- monoclinic Sc₃Ga₂N₅ [#12]: DFT (r2SCAN) hole conductivity effective mass (directional harmonic mean) 0.478 m0
- MgSiO₃ ilmenite, -1.5% isotropic strain within the (0001) plane: DFT-PBEsol unit-cell parameter a 4.677 Å, cell length c 13.67 Å, calculated density 3.862 g cm⁻³, mean nearest-neighbor separation 1.803 Å, shortest center-to-vertex distance in the Mg coordination polyhedron 1.978 Å, first-shell Mg bond distance (max.) 2.158 Å [experiment: unstrained MgSiO3 (ilmenite type, R-3): a = 4.728, c = 13.559 Å; unstrained MgSiO3 (ilmenite, R-3): density 3.82 g/cm³ (single crystal)]
- tetragonal KLiSe [#129], [100] axis strained uniaxially by -0.8%: DFT-PBEsol wavenumber of the lowest-lying optical phonon at the Brillouin zone centre (negative if imaginary) 90.84 cm⁻¹, ε∞ (isotropic average) 4.127, zero-frequency electronic refractive index (directional average) 2.031
- rhombohedral AgCoO₂ [#166]: MACE-MPA-0+D3(BJ) (machine-learned potential) average volume per atom 10.7 Å³/atom
- rhombohedral SrAl₂ZrO₆ [#155]: GW (G₀W₀@PBE) calculated direct gap Eg,dir 5.321 eV
- trigonal ScGe₂SbTe₅ [#156], +1% isotropic strain within the (0001) plane: rev-vdW-DF2 calculated direct gap Eg,dir 0.369 eV
- tetragonal In₃O₄Br [#123], lattice parameters set to In₃O₄Cl values: DFT-PBE (remark: doubtful) electronic density of states near the Fermi level (within about 0.2 eV) 0.043 states/eV per atom
- Nb₂GaC MAX phase [#194]: DFT-PBEsol average volume per atom 14.3 Å³/atom